hydroxylated wurtzite ZnO(0001) surface with 5.6 OH per nm² in bridge sites, surface O atom (bonded to 2 Zn, and to Ga of the adsorbate; 0.2 Å above the adsorbate-free surface's top heavy atom) beside the adsorbed product of the step O-H* + GaCl3 → O-GaCl2* + HCl, coverage = 0.92/nm2 / PBEsol ΔSCF on r2SCAN+rVV10 geometries (remark: its lab check passed, but had no case like this; the slab has an unscreened polarization field; the slab's own field lowers the top's lines by roughly 0.2 eV against the substrate's; the product may have lower forms) / O 1s binding energy (referenced to the vacuum level of the adsorbate-free surface, calibrated to one measured line) 533.00 eV / O 1s BE shift from the substrate signal -0.52 eV
the reactant complex of the gas-phase protolysis Ti(OH)3F + H2O → Ti(OH)4 + HF, singlet / PW6B95-D3(BJ)//ωB97X-D3(BJ) (remark: not checked against measurements) / enthalpy relative to the separated reactants at 298 K -33.9 kJ mol⁻¹
the gas-phase protolysis TaCp(CO)4 + CH3OH → Ta(CH3O)(CO)4 + CpH / ωB97M-V//ωB97X-D3(BJ) (remark: this method missed its lab check on activation energies) / activation enthalpy at 298 K relative to the separated reactants on the singlet surface 121.8 kJ mol⁻¹
layered hexagonal (held flat) Al0.67Sc0.33N with Mg on 4.17% of the cation sites and Ti on 4.17% of the cation sites, stress-free, one quasi-random Al28Sc16Ti2Mg2N48 cell / HSE06 on r2SCAN+rVV10 geometries (remark: this method missed its lab check) / calculated band-gap energy (counting any defect levels) 2.24 eV
amorphous In-Zn oxide (In:Zn = 2:1), O atom (bonded to 4 In; 3.48 Å from the defect) at an O vacancy holding one H (charge +1; as H on metal; the missing O was bonded to 2 In and 2 Zn; nearest metals Zn at 1.8 Å, Zn at 2.0 Å, In at 2.1 Å, In at 3.0 Å and In at 3.7 Å) / HSE06 on r2SCAN geometries (remark: such values missed their lab check; a learned potential made the glass; includes a lasting rearrangement of the glass) / ¹⁷O quadrupole coupling constant (C_Q) 1.77 MHz
amorphous Al2O3 with a surface fluorine density of 7.2 nm⁻², Si atom (bonded to 2 H and 2 I) of intact adsorbed SiH2I2, coverage = 0.90/nm2 / r2SCAN on r2SCAN+rVV10 geometries (remark: one small patch, and a learned potential made the glass; the surface is metastable, as it has a lower form) / ground-state Bader charge of Si 2.33 e / net Bader charge of the core-ionized silicon atom, core-hole charge included 1.02 e / screening electrons gained by the adsorbate with the core hole (Bader count, which overstates charge transfer) 0.09
gas-phase proton-transfer reaction SiH2Cl2 + CH3SH → SiH2ClSCH3 + HCl / r2SCAN-D4//ωB97X-D3(BJ) (remark: the same calculation in ωB97M-V missed its lab check on activation energies; part of the path wasn't followed, so the barrier may be higher) / activation enthalpy at 298 K relative to the separated reactants on the singlet surface 76.9 kJ mol⁻¹
a shorted capacitor of polar (Pca21) Hf0.5Zr0.5O2 (001) between Si-ended CoSi2(001) electrodes, 8 cation planes thick, ordered alloy, fluorite-type CoSi2 strained to fit the film, abrupt single-domain model, polarization counted from cubic fluorite, with 1/2 O added for each outermost cation at its top interface / PBEsol with a finer k-mesh on r2SCAN+rVV10 geometries (remark: not checked against measurements; the electrode is strained by up to 5.1%) / energy per unit area for upward polarization relative to downward -0.01 J m⁻²
Ru(0001)-(2×2) with 0.25 ML of O in hcp sites, C atom (bonded to H and 2 C; one of 9 alike) of intact adsorbed Mo(C6H6)2, coverage = 0.99/nm2 / RPBE ΔSCF on r2SCAN+rVV10 geometries (remark: its lab check passed, but had no case like this; partly dissociated, with a bond stretched by over 18%; at best metastable, as a reacted form is lower; a bond of the surface opens) / C 1s core-level binding energy relative to EF (calibrated against one experimental peak) 284.12 eV
α-cristobalite SiO2(101) with 4.9 single silanols per nm², reaction O-SiHMe2* + O3 → O-SiMe2(OOOH)* (oxidant's insertion; following O-H* + SiH2Me2 → O-SiHMe2* + H2; the grafted Si is bonded to one O of the surface), 1.63 nm² cell / rev-vdW-DF2//r2SCAN+rVV10 (remark: not checked against measurements; one determinant describes ozone poorly) / surface reaction barrier from the adsorbed reactant, E_act -0.01 eV / transition-state energy relative to the separated reactants -0.31 eV / barrier for the reverse reaction 3.17 eV / overall reaction barrier, maximum energy rise from any state to a subsequent state 0.00 eV
cubic Y2O3 (space group Ia-3), interstitial H next to interstitial H, charge +1, spin 1/2, about C1 symmetry, nucleus: H with 1 O at 0.99 Å and 3 Y at 2.33 to 2.68 Å, part of the defect, 4.67 Å from the atom with the most spin / DFT-HSE06 (remark: this charge is never the stable one) / isotropic hyperfine constant a of the ¹H nucleus -0.07 MHz / T(¹H) (A∥ = A_iso + 2T) 0.71 MHz / spin-up minus spin-down electron count in the atom's Voronoi cell 0.000 electrons
amorphous In-Ga-Zn oxide (In:Ga:Zn = 2:1:1), O atom (neighbours Ga at 1.84 Å (which has 5 O), In at 2.11 Å (6 O), In at 2.30 Å (6 O), In at 2.39 Å (5 O); 2.74 Å from the defect) at interstitial H (charge -1; as H on metal; nearest metals In at 1.8 Å, Ga at 1.9 Å, Ga at 2.7 Å, Ga at 3.2 Å and In at 3.2 Å) / HSE06 ΔSCF on r2SCAN geometries (remark: not checked against measurements; a learned potential made the glass; the structure isn't a minimum in HSE06; usually not the lowest form at this charge; includes a lasting rearrangement of the glass; without the cell's charged background, about 0.2 eV higher per unit of positive charge) / ΔBE(O 1s) relative to the O mean in the defect-free film -0.27 eV